DFT results

Q: What does r2SCAN + T-matrix and Boltzmann transport give for a lithium dopant on an indium site in bixbyite In2O3 in #206 (C2 In site, +1 charge, spin-polarized with 1 unpaired electron(s), phonon–carrier scattering neglected, defect density 1e20 cm⁻³) (remark: this method missed its lab check on dopants that give free carriers; the defect's scattering is probably a little low; leaves out scattering by the defect's spin or reorientation; rough, as an atom is too loosely held to be harmonic)?
A: The lattice thermal conductivity κ_L at 200 K is 14.1 W/m·K, the lattice thermal conductivity κ_L at 400 K is 7.58 W/m·K and the lattice thermal conductivity κ_L at 600 K is 5.42 W/m·K.

Task: estimate the HSE06 (partly with r2SCAN force constants) + T-matrix and Boltzmann transport result for P on O's site in monoclinic HfO2 in P21/c (threefold O site, charge +1, P relaxed off the site, like an interstitial beside a vacancy, no free-carrier scattering, 1e20 defects/cm³, averaged over directions) (remark: the same calculation in r2SCAN missed its lab check on dopants that give free carriers; the defect's scattering is probably a little low; the host's anharmonic force constants fit less well than usual).
Answer: lattice thermal conductivity κ_L at 200 K 14.5 W/m·K, lattice thermal conductivity κ_L at 400 K 7.92 W/m·K and lattice thermal conductivity κ_L at 600 K 5.64 W/m·K

Q: What does PBEsol (partly with r2SCAN force constants) + T-matrix and Boltzmann transport give for an arsenic dopant on a silicon site in beta-Si3N4 (charge state -3, off-site As (interstitial–vacancy-like), free-carrier scattering neglected, defect concentration 1×10²⁰ cm⁻³, directionally averaged) (remark: the same calculation in r2SCAN missed its lab check on dopants that give free carriers; the defect's scattering is probably a little low; this method makes the pure crystal's conductivity far too high)?
A: The lattice thermal conductivity κ_L at 200 K is 64.9 W/m·K, the lattice thermal conductivity κ_L at 400 K is 40.3 W/m·K and the lattice thermal conductivity κ_L at 600 K is 31.0 W/m·K.

Task: estimate the PBEsol (partly with r2SCAN force constants) + T-matrix and Boltzmann transport result for molybdenum at an interstitial site in cubic BAs (neutral point defects, number density 1·10²⁰ cm⁻³) (remark: the same calculation in r2SCAN missed its lab check; from a small supercell, whose images affect the defect strongly; the force constants are rough).
Answer: lattice thermal conductivity κ_L at 200 K 125 W/m·K, lattice thermal conductivity κ_L at 400 K 74.4 W/m·K and lattice thermal conductivity κ_L at 600 K 58.2 W/m·K

Task: estimate the PBEsol (partly with r2SCAN force constants) + T-matrix and Boltzmann transport result for a beryllium dopant on a gallium site in monoclinic Ga2O3 (Ga tetrahedral site, q = +1, defect density 1e20 cm⁻³, without phonon–carrier scattering, orientation-averaged) (remark: the same calculation in r2SCAN missed its lab check on dopants that give free carriers; the defect's scattering is probably a little low).
Answer: lattice thermal conductivity κ_L at 200 K 19.1 W/m·K, lattice thermal conductivity κ_L at 400 K 9.97 W/m·K and lattice thermal conductivity κ_L at 600 K 6.88 W/m·K

Task: estimate the r2SCAN + T-matrix and Boltzmann transport result for interstitial Fe in MgO in Fm-3m (charge +3, 5 unpaired electrons, no free-carrier scattering, 1e20 defects/cm³) (remark: this method missed its lab check on dopants that give free carriers; the defect's scattering is probably a little low; leaves out scattering by the defect's spin or reorientation).
Answer: lattice thermal conductivity κ_L at 200 K 39.3 W/m·K, lattice thermal conductivity κ_L at 400 K 24.2 W/m·K and lattice thermal conductivity κ_L at 600 K 17.3 W/m·K

Q: What does r2SCAN + T-matrix and Boltzmann transport give for a platinum dopant on an aluminum site in α-Al2O3 in #167 (orientationally averaged, 1×10²⁰ cm⁻³ defects in the -3 charge state, Pt displaced from the lattice site on relaxation, without phonon–carrier scattering) (remark: this method missed its lab check on dopants that give free carriers; the defect's scattering is probably a little low; may not be converged in the phonon mesh)?
A: The lattice thermal conductivity κ_L at 200 K is 26.8 W/m·K, the lattice thermal conductivity κ_L at 400 K is 16.3 W/m·K and the lattice thermal conductivity κ_L at 600 K is 12.2 W/m·K.

Task: estimate the PBEsol (partly with r2SCAN force constants) + T-matrix and Boltzmann transport result for a silicon dopant on a zinc site in sphalerite ZnSe (net charge +2 per defect, number density 1 x 10^20/cm^3, scattering by free charge carriers excluded) (remark: the same calculation in r2SCAN missed its lab check on dopants that give free carriers; the defect's scattering is probably a little low).
Answer: lattice thermal conductivity κ_L at 200 K 21.4 W/m·K, lattice thermal conductivity κ_L at 400 K 10.7 W/m·K and lattice thermal conductivity κ_L at 600 K 6.91 W/m·K

Q: What does HSE06 (partly with r2SCAN force constants) + T-matrix and Boltzmann transport give for Cr on Zn's site in wurtzite ZnO in P63mc (charge +1, 3 unpaired electrons, no free-carrier scattering, 1e20 defects/cm³, averaged over directions) (remark: the same calculation in r2SCAN missed its lab check on dopants that give free carriers; the defect's scattering is probably a little low; leaves out scattering by the defect's spin or reorientation)?
A: The lattice thermal conductivity κ_L at 200 K is 55.7 W/m·K, the lattice thermal conductivity κ_L at 400 K is 28.2 W/m·K and the lattice thermal conductivity κ_L at 600 K is 18.3 W/m·K.

Task: estimate the PBEsol (partly with r2SCAN force constants) + T-matrix and Boltzmann transport result for substitutional tellurium in cubic diamond (C) (defect charge +1, spin moment 1 μ_B, 1×10²⁰ defects per cm³, phonon-electron scattering not included) (remark: the same calculation in r2SCAN missed its lab check on dopants that give free carriers; leaves out scattering by the defect's spin or reorientation; from a small supercell, whose images affect the defect strongly).
Answer: lattice thermal conductivity κ_L at 200 K 380 W/m·K, lattice thermal conductivity κ_L at 400 K 332 W/m·K and lattice thermal conductivity κ_L at 600 K 323 W/m·K

Q: What does HSE06 (partly with r2SCAN force constants) + T-matrix and Boltzmann transport give for aluminum at an interstitial site in hexagonal GaN (defect charge +1, conc. 1E20 cm-3, w/o free-carrier scattering, directional avg.) (remark: the same calculation in r2SCAN missed its lab check on dopants that give free carriers; the defect's scattering is probably a little low; rough, as an atom is too loosely held to be harmonic)?
A: The lattice thermal conductivity κ_L at 200 K is 120 W/m·K, the lattice thermal conductivity κ_L at 400 K is 70.4 W/m·K and the lattice thermal conductivity κ_L at 600 K is 52.7 W/m·K.

Q: What does r2SCAN + T-matrix and Boltzmann transport give for a manganese dopant on a zinc site in ZnInGaO4 in #160 (ordered approximant, 1e20 defects/cc, each with charge +1 and 4 unpaired e⁻, excl. free-carrier scattering, directional avg.) (remark: this method missed its lab check on dopants that give free carriers; the defect's scattering is probably a little low; leaves out scattering by the defect's spin or reorientation; the real, disordered material conducts heat much less well)?
A: The lattice thermal conductivity κ_L at 200 K is 36.4 W/m·K, the lattice thermal conductivity κ_L at 400 K is 15.6 W/m·K and the lattice thermal conductivity κ_L at 600 K is 9.93 W/m·K.

Q: What does PBEsol (partly with r2SCAN force constants) + T-matrix and Boltzmann transport give for a chlorine dopant on a carbon site in 4H-SiC (4H structure, orientationally averaged, h site of the C sublattice, charge-neutral, 1 unpaired spin, 1×10²⁰ defects per cm³) (remark: the same calculation in r2SCAN missed its lab check; leaves out scattering by the defect's spin or reorientation; from a small supercell, whose images affect the defect strongly)?
A: The lattice thermal conductivity κ_L at 200 K is 336 W/m·K, the lattice thermal conductivity κ_L at 400 K is 135 W/m·K and the lattice thermal conductivity κ_L at 600 K is 91.2 W/m·K.

Q: What does HSE06 (partly with r2SCAN force constants) + T-matrix and Boltzmann transport give for magnesium at an interstitial site in c-BN (neutral point defects, number density 1·10²⁰ cm⁻³) (remark: the same calculation in r2SCAN missed its lab check; from a small supercell, whose images affect the defect strongly)?
A: The lattice thermal conductivity κ_L at 200 K is 473 W/m·K, the lattice thermal conductivity κ_L at 400 K is 229 W/m·K and the lattice thermal conductivity κ_L at 600 K is 199 W/m·K.

Q: What does r2SCAN + T-matrix and Boltzmann transport give for carbon at an interstitial site in zinc-blende Ge0.5Si0.5 (ordered structure, charge state +1, 1 unpaired electron, free-carrier scattering neglected, defect concentration 1 × 10²⁰ cm⁻³) (remark: this method missed its lab check on dopants that give free carriers; leaves out scattering by the defect's spin or reorientation; the real, disordered material conducts heat much less well)?
A: The lattice thermal conductivity κ_L at 200 K is 63.5 W/m·K, the lattice thermal conductivity κ_L at 400 K is 37.4 W/m·K and the lattice thermal conductivity κ_L at 600 K is 28.2 W/m·K.

Q: What does r2SCAN + T-matrix and Boltzmann transport give for boron at an interstitial site in zinc-blende AlP in #216 (net charge +1 per defect, number density 1 x 10^20/cm^3, scattering by free charge carriers excluded) (remark: this method missed its lab check on dopants that give free carriers; the defect's scattering is probably a little low)?
A: The lattice thermal conductivity κ_L at 200 K is 66.0 W/m·K, the lattice thermal conductivity κ_L at 400 K is 37.7 W/m·K and the lattice thermal conductivity κ_L at 600 K is 27.0 W/m·K.